The Be_In–V_P center in zincblende InP (charge 0, Cs symmetry, local vibrational mode: the 7th highest of 9, in a phonon gap) was studied in r2SCAN meta-GGA, where its share of the mode's kinetic energy (on the defect's Be) equals 0.25, its share of the mode's kinetic energy (on a P 2.17 Å from the defect's Be, the highest in share of 3 such) equals 0.19, its share of the mode's kinetic energy (on a P 2.17 Å from the defect's Be, the 2nd highest in share of 3 such) equals 0.18, its share of the mode's kinetic energy (on a P 2.17 Å from the defect's Be, the 3rd highest in share of 3 such) equals 0.13 and its angle of the motion from a ⟨111⟩ direction (for the defect's Be) equals 2 degrees.